Computed values

We ran HSE06 on r2SCAN+rVV10 geometries on a substrate-free HfO2 film 6 cation layers thick, cut parallel to the (010) plane of the monoclinic P21/c crystal (with 1 HF taken up on each face per 26 Å² cell) (remark: not checked against measurements) and found that its γ_surf (mean of both faces, relative to the crystal and free HF at 0 K) is 0.3 J/m², its relative energy ΔE taking the bulk m-phase (P21/c) and isolated HF at 0 K as zero is 93.9 meV per cation and its integral adsorption energy per HF, starting from the uncovered film (negative for exothermic uptake) is -1.790 eV.